Simulation summary

| Crystal | Symmetry | Case | Method | Result | lab value |
|---|---|---|---|---|---|
| zinc iron oxide ZnFe5O9 | P21/c | - | r²SCAN+U | volumetric mass density 5.35 g/cm3; formation energy with respect to competing phases 47 meV atom⁻¹ | - |
| lithium platinum arsenide Li2Pt3As | R-3m | - | DFT (r2SCAN) | volumetric mass density 11.50 g/cm3; formation energy with respect to competing phases 35 meV atom⁻¹; atomisation energy per atom 4.43 eV atom⁻¹; DOS at the Fermi level 0.32 per eV per atom | - |
| Al3LiSiB2O10 | Pc | - | DFT (r2SCAN) | volumetric mass density 3.69 g/cm3; formation energy with respect to competing phases 21 meV atom⁻¹; atomisation energy per atom 6.38 eV atom⁻¹ | - |
| zirconium lead carbide Zr4Pb3C3 | R-3m | - | DFT (r2SCAN) | volumetric mass density 8.89 g/cm3; atomisation energy per atom 6.09 eV atom⁻¹; DOS at the Fermi level 0.282 per eV per atom | - |
| MgGe2SeCl4 | P3m1 | - | DFT (r2SCAN) | volumetric mass density 3.09 g/cm3; formation energy with respect to competing phases 72 meV atom⁻¹; atomisation energy per atom 3.29 eV atom⁻¹ | - |
| Bi17RhMg18BaNa17 | Cm | - | r²SCAN+rVV10 | volumetric mass density 5.00 g/cm3; formation energy with respect to competing phases 44 meV atom⁻¹; atomisation energy per atom 2.41 eV atom⁻¹; DOS at the Fermi level 0.04 per eV per atom | - |
| double perovskite strontium aluminum tantalate | Fm-3m | - | DFT (r2SCAN) | volumetric mass density 6.74 g/cm3; atomisation energy per atom 6.59 eV atom⁻¹ | - |
| bismuth niobium sulfide Bi2Nb3S6 | P63/mcm | - | DFT (r2SCAN) | volumetric mass density 5.87 g/cm3; formation energy with respect to competing phases -39 meV atom⁻¹; atomisation energy per atom 4.84 eV atom⁻¹; DOS at the Fermi level 0.34 per eV per atom | - |
| Nb2Sb3S4 | Pm | - | r²SCAN+D4 | volumetric mass density 5.42 g/cm3; formation energy with respect to competing phases 25 meV atom⁻¹; DOS at the Fermi level 0.35 per eV per atom | - |
| Ni2PtCu2Al5 | R-3m | - | DFT (r2SCAN) | volumetric mass density 7.47 g/cm3; formation energy with respect to competing phases 73 meV atom⁻¹; atomisation energy per atom 4.64 eV atom⁻¹; DOS at the Fermi level 0.28 per eV per atom | - |
| RuSbS | P1 | spin polarisation off | r²SCAN+rVV10 | volumetric mass density 7.31 g/cm3; atomisation energy per atom 4.40 eV atom⁻¹; DOS at the Fermi level 0.096 per eV per atom | RuSbS (arsenopyrite type, P21/c): density = 7.76 g/cm³ (298 K, X-ray density) |
| TlCu3Al4O12 | Im-3 | - | DFT (r2SCAN) | volumetric mass density 6.39 g/cm3; formation energy with respect to competing phases 43 meV atom⁻¹; atomisation energy per atom 5.06 eV atom⁻¹ | - |
| Li3Nb2V5Pd4 | Pmma | - | DFT (r2SCAN) | volumetric mass density 7.40 g/cm3; formation energy with respect to competing phases 63 meV atom⁻¹; atomisation energy per atom 4.28 eV atom⁻¹; DOS at the Fermi level 0.73 per eV per atom | - |
| nickel gallium nitride Ni3GaN | Pm-3m | - | DFT (r2SCAN) | volumetric mass density 8.22 g/cm3; atomisation energy per atom 4.48 eV atom⁻¹; DOS at the Fermi level 0.307 per eV per atom | - |
| lithium titanium nitride Li2TiN2 | I41/acd | - | DFT (r2SCAN) | volumetric mass density 2.76 g/cm3; formation energy with respect to competing phases 71 meV atom⁻¹; atomisation energy per atom 4.66 eV atom⁻¹ | - |
| Mo4SbTe7 | C2/m | - | r²SCAN+rVV10 | volumetric mass density 7.72 g/cm3; formation energy with respect to competing phases 65 meV atom⁻¹; atomisation energy per atom 3.87 eV atom⁻¹; DOS at the Fermi level 0.27 per eV per atom | - |